Computed values

r²SCAN run on cubic NpBiK2O6 (space group Fm-3m, no. 225), Mössbauer hyperfine parameters of 237Np finished: isomer shift against NpAl2 (Np) = -79 mm/s, quadrupole coupling (Np) = 0.00 mm/s